The (110) surface of Fe6PtPdNi2 in P4mm (3.7 Å film) was studied in HSE06 (remark: doubtful: it includes the strain energy of another functional's geometry), where its surface energy per unit area equals 1.92 J m⁻².

Within PET-OMAD-S (machine-learned potential), the (10-11) surface of PtAg in R-3m (4.8 Å film) is found to have a surface energy per unit area of 1.44 J m⁻².

RuBiPb in Fdd2 was studied in PBEsol, where its B0 equals 84 GPa.

Ba₂AlSiP in P2₁/m, no. 11 was studied in LDA (remark: doubtful: the gap is so narrow that the bands may be crossed or inverted), where its computed lowest direct bandgap equals 0.270 eV.

Within BEEF-vdW, the (100) surface of V2MoAu in P4/nmm (9.2 Å film) is found to have an electron work function of 4.20 eV.

The (010) face of Mg₂ZnO₃ in Ama2, no. 40 (4.0 Å film) was studied in PBEsol, where its computed lowest direct bandgap equals 2.350 eV.

Co₃CuNi₄ in P2/m, no. 10 was studied in HSE06, where its density of electronic states g(E) within roughly 0.4 eV on either side of the Fermi level equals 0.307 states/eV per atom, its spin polarization near EF equals -30.72 % and its maximum local spin moment equals 2.150 μ_B.

Ba₆ScAl₃O₁₂ in Amm2, no. 38 was studied in PBEsol, where its mean atomic volume equals 15.1 Å³/atom.

The neutral Se self-interstitial (Seᵢ) in K₂SnZrSe₄ in P2/m, no. 10 (32-atom cell, from the pure elements) was studied in PBEsol, where its energy of formation equals 1.05 eV.

The (001) face of CdZnGe₂O₆ in C2/c, no. 15 (5.3 Å film) was studied in r²SCAN, where its conduction band minimum below the vacuum level equals 5.76 eV.

A neutral Y-on-Bi antisite defect (Y_{Bi}) in YAuBi₂ in P4/mmm, no. 123 (32-atom cell, from the pure elements) was studied in LDA (remark: doubtful: it includes the strain energy of another functional's geometry), where its energy of formation equals -1.62 eV.

Within PBEsol+DMFT, the (0001) face of Fe₃Ir in R3̄m, no. 166 (5.1 Å film) is found to have a largest lasting magnetic moment of any d shell in the paramagnetic regime of 2.589 μ_B and a max. instantaneous d moment of 2.808 μ_B.

Within r²SCAN, In3NAsSb in Cm is found to have a lattice parameter a of 13.85 Å, a cell length b of 4.124 Å and a c-axis length of 5.836 Å.

Within r2SCAN-L, La₃YAg₄O₄ in I4mm, no. 107 (remark: doubtful: it includes the strain energy of another functional's geometry) is found to have an energy of mixing ΔE_mix (reference states: LaAgO and YAgO, both in space group P4/nmm) of 6.133 meV atom⁻¹.

Within r2SCAN+rVV10, the (100) surface of CoNi2Au3Sn6 in C2/m (19.0 Å film) is found to have a density of electronic states g(E) within roughly 0.2 eV on either side of the Fermi level of 0.549 states/eV per atom.

Within PBEsol, the (010) face of In₂Al₃As₅ in Cm, no. 8 (4.1 Å film) is found to have a conduction band minimum below the vacuum level of 3.72 eV.